Simulation summary

1. pristine GaN(101̄0), ordered monolayer of the phosphonic acid C12H27O3P (R-PO(OH)2 → RPO3H* + H*, R = dodecyl, H* on a surface anion), Γ = 4.06 molecules nm⁻², 2/cell: r2SCAN+rVV10 on rev-vdW-DF2 geometries (remark: this kind of calculation missed its lab check; such changes were mostly too negative; protons moved, so the layer isn't quite the equation's product) Φ_coated − Φ_uncoated (step in E_vac at zero band bending) 0.63 eV
2. bare Rh(111), ordered monolayer of the phosphonic acid C7H9O3P (R-PO(OH)2 → RPO3H* + ½ H2, R = benzyl), 4.6 molecules per nm², 2 per cell: BEEF-vdW on rev-vdW-DF2 geometries (remark: this kind of calculation missed its lab check; such changes were mostly too negative) coating-induced work function change -1.64 eV
3. pristine Au(111), ordered monolayer of the thiol C11H22S (R-SH → RS* + ½ H2, R = undec-10-enyl), Γ = 5.49 molecules nm⁻², 2/cell: r2SCAN+rVV10 on rev-vdW-DF2 geometries (remark: this kind of calculation missed its lab check; without the metal adatoms that real thiolates bind; such changes were mostly too negative; without the herringbone reconstruction) coating-induced work function change -1.02 eV
4. bare Al(111), ordered monolayer of the sulfonic acid C4H10O3S (R-SO3H → RSO3* + ½ H2, R = butyl), 4.84 molecules per nm², 1 per cell: r2SCAN+rVV10 on rev-vdW-DF2 geometries (remark: this kind of calculation missed its lab check; such changes were mostly too negative; a thicker slab binds a little more weakly) coating-induced work function change -2.10 eV
5. pristine Ag(111), ordered monolayer of the phosphonic acid C12H24F3O3P (R-PO(OH)2 → RPO3H* + ½ H2, R = 12,12,12-trifluorododecyl), Γ = 3.47 molecules nm⁻², 1/cell: optB88-vdW on rev-vdW-DF2 geometries (remark: this kind of calculation missed its lab check; such changes were mostly too negative; noisy by about 0.05 eV) coating-induced work function change 0.69 eV
6. bare tetragonal SrTiO3(001), TiO2-ended, ordered monolayer of the phosphonic acid C4H11O3P (R-PO(OH)2 → RPO3H* + H*, R = butyl, H* on a surface anion), 3.3 molecules per nm², 1 per cell: rev-vdW-DF2 (remark: this kind of calculation missed its lab check; such changes were mostly too negative) Φ_coated − Φ_uncoated (step in E_vac at zero band bending) -0.89 eV
7. pristine (110) surface of rutile TiO₂, ordered monolayer of the thiol C11H22S (R-SH → RS* + H*, R = undec-10-enyl, H* on a surface anion), Γ = 3.49 molecules nm⁻², 2/cell: rev-vdW-DF2 (remark: this kind of calculation missed its lab check; sensitive to the slab's thickness; such changes were mostly too negative; protons moved, so the layer isn't quite the equation's product) Φ_coated − Φ_uncoated (step in E_vac at zero band bending) -1.02 eV